Q: What does DD-PBE0 on HSE06 geometries give for Mg on Hf's site next to Ta on Hf's site in monoclinic HfO2 (space group P21/c) (charge -2, spin 1/2, about C1 symmetry, nucleus: Hf with 7 O at 2.05 to 2.24 Å, 3.43 Å from the atom with the most spin) (remark: hardly checked against measurements for such a metal; the isotropic part lacks core polarization)?
A: The isotropic hyperfine coupling constant of ¹⁷⁷Hf is 20.6 MHz and the ¹⁷⁷Hf anisotropic hyperfine parameter b (A∥ = a + 2b) is -0.35 MHz.